Computed values

Formula; Space group; System; Functional; Remark; Result
Mn2Fe21B6; Fm-3m, no. 225; (111)-oriented surface, terminated by 3 Fe over 3 Fe and 3 B; r2SCAN meta-GGA; -; outward relaxation of surface Fe atoms relative to the slab center -0.09 Å
MnTi2O4; I41/a, no. 88; -; r²SCAN+U; -; E_form -2.86 eV/atom
Pr3NbO4Cl6; P63/m, no. 176; (11-20)-oriented surface, terminated by Cl (out of OCl) over Cl, Cl, Cl (out of PrCl), Pr (out of PrCl), Pr, O (out of OCl) and OCl, from the bulk band edges; HSE06 hybrid DFT; 4f levels left out; CBM depth below vacuum 4.85 eV
3C-SiC; F-43m; Be on Si's site; HSE06 hybrid DFT; another spin is within 0.1 eV; total spin moment for q = 0 2 μB
trigonal trimagnesium dibismuthide; -; vacant Bi site; r²SCAN+rVV10 with HSE06 band edges; further charges may be stable; "(1+/0) CTL above the VBM 0.24 eV; (1+/0) CTL below the CBM 0.00 eV"
C3H3F3NNaO3S; Pnma, no. 62; (100)-oriented surface, terminated by HF over 2 F, from the bulk band edges; HSE06 hybrid DFT; -; ionization potential (IP) 7.59 eV
wurtzite ZnO; P63mc; N on O's site next to N on O's site; PBE0; -; metastable (2+/1+) CTL above the VBM 2.20 eV
La3CuO2S3; Pnma; Co on Cu's site; r²SCAN with HSE06 band edges; further charges may be stable; "unpaired-spin count for q = +1 3; unpaired-spin count for q = 0 2"
Co4GaGe3; R3, no. 146; (11-20)-oriented surface, terminated by Ge over CoGa and, on the other side, terminated by Ge over CoGe; r2SCAN meta-GGA; -; "mean E_surf 1.40 J m-2; mean tensile surface stress averaged over in-plane directions 3.6 N/m"
wurtzite-stannite copper cadmium germanium selenide; -; Li at the Cd position, in the growth that favours it most; r²SCAN with HSE06 band edges; -; energy of defect formation with the Fermi level at the gap centre 0.22 eV
PtSi3P2; P1, no. 1; (014)-oriented surface, terminated by Si0.5P0.5 (out of PtSi3P2) over PtSi3P2; r2SCAN meta-GGA; -; workfunction 5.10 eV
plumbic oxide (PbO2); Pnma, no. 62; (101)-oriented surface, terminated by O over Pb; r2SCAN meta-GGA; -; surface energy σ 0.52 J m-2
MgSn2O5; Cmcm; interstitial O; HSE06 hybrid DFT; -; "(2+/1+) CTL above the VBM 0.88 eV; (2+/1+) CTL below the CBM 2.72 eV; (1+/0) CTL above the VBM 1.19 eV; (1+/0) CTL below the CBM 2.41 eV; (0/2-) CTL above the VBM 3.06 eV; (0/2-) CTL below the CBM 0.54 eV"
CaCdSn; P-62m, no. 189; (10-10)-oriented surface, terminated by a half layer of Cd over Sn; r2SCAN meta-GGA; -; workfunction 4.05 eV
NaCl-type barium monoselenide; -; O at the Se position, in the growth that favours it most; r²SCAN+rVV10 with HSE06 band edges; -; "formation energy in the +2 charge state with the Fermi level at the valence band maximum 0.88 eV; formation energy in the +1 charge state with the Fermi level at the valence band maximum 0.99 eV; formation energy in the 0 charge state with the Fermi level at the valence band maximum 1.17 eV"
ordered Hg0.5Zn0.5Te; P-4m2, no. 115; native Hg interstitial; r²SCAN+rVV10 with HSE06 band edges; further charges may be stable; "ZPL for capture of a valence-band hole (initial charge state 0) 0.57 eV; E_rel (h⁺ capture at q = 0) 0.22 eV; mean phonon energy of the q → q + 1 hole-capture transition with q = 0 17 meV; Huang–Rhys factor S (lower bound, hole capture, q = 0) 13.4; classical energy barrier for hole capture by multiphonon emission at charge 0 0.14 eV; luminescence band maximum for radiative capture of a hole by the defect with charge 0 0.35 eV"